Calculated properties

* Fe5As (Cmmm): DFT (r2SCAN) color coordinate L* 79, CIELAB a* 2, CIELAB yellow-blue coordinate b* 4, chroma C* 5
* Rh6YLaB4 (Pmmm): DFT (r2SCAN) color coordinate L* 76, CIELAB a* 3, CIELAB yellow-blue coordinate b* 6, chroma C* 7
* NiMn4Zr5 (P4/mmm): DFT (r2SCAN) color coordinate L* 81, CIELAB a* 0.00, CIELAB yellow-blue coordinate b* 6, chroma C* 6
* tetragonal CoSe (P4/nmm): r²SCAN+rVV10 color coordinate L* 67, CIELAB a* 4, CIELAB yellow-blue coordinate b* -1, chroma C* 4